At the DFT-HSE06 level, Mg$_2$Li$_2$Ge$_2$Te$_5$ (P-3m1) shows a calculated band-gap energy of 1.22 eV.

According to DFT-r2SCAN, PtBa$_2$Te (R-3m) has an optical permittivity ε$_{opt}$ of 7.43.

According to DFT-r2SCAN, NiMg (P4/mmm) has a calculated band-gap energy of 0.00 eV.

At the r2SCAN+U level, FeBeNa$_2$F$_6$ (Immm) shows a calculated band-gap energy of 3.30 eV.

According to HSE06 with spin-orbit coupling where it matters, averaged at 300 K, Ca$_3$AsN (Pnma) (carriers: both) has a HSE06 mean hole effective mass m$_h$* of 0.47 mₑ.

According to DFT-r2SCAN, antifluorite beryllium carbide has a formation enthalpy of -0.29 eV atom⁻¹. In the lab, it shows a formation enthalpy of -28 kcal/mol (cubic).

At the r2SCAN, of the electrons alone, at long wavelengths level, Bi$_3$Ba$_4$NaO$_{12}$ (Im-3m) shows a refractive index of 2.160 and a birefringence of 0.000.

At the DFT-PBEsol level, γ-vanadium dihydride (Fm-3m) shows a density of 4.87 g cm⁻³ and a total DOS at the Fermi energy of 0.43 per eV per atom. Experimentally, it has a density of 4.51 g/cm³.

At the r2SCAN+rVV10 level, V$_{10}$Ge$_3$Si$_3$ (Fmm2) shows a volume of 13.2 Å3/atom.

According to DFT-r2SCAN, Li$_2$SbAs (P2$_1$2$_1$2$_1$) has a density of 4.11 g cm⁻³, a ΔE vs. competing phases of 50 meV/atom and a cohesive energy of 2.66 eV atom⁻¹.

At the DFT-HSE06 level, K2SnS3 (Cmc21) shows a calculated E$_g$^dir of 2.39 eV.

According to isotropic Eliashberg theory in PBEsol, Heusler Cu2HfAl (Fm-3m) has a superconducting T$_c$ within the isotropic approximation to Eliashberg theory of 0.0 K.